Computed values

With a photodiode's simulation (drift-diffusion, with HSE06's gap and AMSET on r2SCAN's bands), we obtain for Ba7B4S13 in C2/c a photodiode 3 dB bandwidth of 0.03 GHz, a bandwidth-efficiency product of 0.01 GHz, a saturation photocurrent density of 6.4 A/cm² and a photodiode quantum efficiency (QE) at 355 nm of 32 %.

Calculations on lacunar spinel AlMo4S8 in F-43m with time-dependent r2SCAN yield a TDDFT principal electron energy-loss peak position of 23.1 eV.

With Boltzmann equation in the hybrid HSE06, we obtain for Ge(SeO3)2 in P21/c a wave-like tunneling fraction of κL at 300 K from the Boltzmann transport equation with HSE06 of 2.54 %, a ratio of maximum to minimum directional lattice thermal conductivity at 300 K from the Boltzmann transport equation with HSE06 of 2.02, a phonon thermal conductivity κph in the direction where it is lowest, from the Boltzmann equation with HSE06 at 300 K of 6.54 W/(m K), an average phonon linewidth-to-frequency ratio at 300 K from the Boltzmann transport equation with HSE06 of 1.31 %, an average lattice thermal conductivity at 300 K from the Boltzmann transport equation (HSE06) of 9.49 W/(m K) and a HSE06 mean lattice thermal conductivity κ_lat at 300 K including boundary scattering in 20 nm grains of 3.28 W/(m K).

With DFT-r2SCAN, we obtain for a (111)-oriented CePdIn4 surface in Cmcm a work function of 3.70 eV.

Calculations on a (10-1)-oriented Ca3Ga2P4 surface in C2/c with DFT-r2SCAN yield a γ_surf of 0.58 J m⁻².

With HSE06, intrinsic part, bands filled at 300 K, we obtain for Ta2ZnGa2Al3 in P-4m2 a spin-Hall conductivity (SHC) at the HSE06 level of -435 ħ/e S/cm and a collinear spin Hall conductivity from HSE06 with spins parallel to the spin current of 84 ħ/e S/cm.

Calculations on cubic Laves phase NbBe2 with r2SCAN+rVV10 yield a total magnetic moment per atom of 0.00 μB per atom.

With DFT-r2SCAN, we obtain for Na3Ag3Ga8 in Immm a crystal density of 5.88 g/cm^3, an energy relative to the most stable decomposition products of 13 meV/atom, a cohesive energy of 2.61 eV atom⁻¹ and a DOS at the Fermi level of 0.29 per eV per atom.

Calculations on niobium iron antimonide half-Heusler with DFT-r2SCAN yield a crystal density of 8.64 g/cm^3, an energy relative to the most stable decomposition products of -17 meV/atom and a cohesive energy of 4.79 eV atom⁻¹.

Calculations on tetragonal thallium indium selenide with r2SCAN+rVV10 yield a crystal density of 7.11 g/cm^3, an energy relative to the most stable decomposition products of -41 meV/atom and a cohesive energy of 3.27 eV atom⁻¹. In the lab, it shows a density of 7.18 g/cm³ (tetragonal, single crystal, 293 K).

With derived from AMSET without the carriers' screening of phonons (r2SCAN's bands fitted to HSE06's, with spin-orbit coupling), and from the phonons' Boltzmann equation (r2SCAN), we obtain for ordered In0.5Ga0.5N in I-42d a peak p-type ZT at 900 K with the lattice thermal conductivity scaled from 300 K of 0.119.

With r2SCAN+U, we obtain for CrP2O7 in P21/c a volume of 12.2 Å^3/atom.

Calculations on TiVO4 in Cmmm with HSE06, on the structure from r2SCAN+U, of the electrons alone, at long wavelengths yield a refractive index n of 2.606 and a birefringence magnitude of 0.128.

Calculations on Ti2InC MAX phase with anisotropic Eliashberg theory in PBEsol yield an anisotropic Eliashberg Tc of 0.0 K. In experiments on it, the superconducting temperature is 3.1 K.

Calculations on the (110) surface of Cu2GaBS4 in I-4 with r2SCAN+rVV10 yield a γ_surf of 0.66 J m⁻².

Calculations on Ba3Pt2Zn2As4 in C2/m with DFT-r2SCAN yield a crystal density of 7.61 g/cm^3, an energy relative to the most stable decomposition products of 107 meV/atom, a cohesive energy of 3.80 eV atom⁻¹ and a DOS at the Fermi level of 0.21 per eV per atom.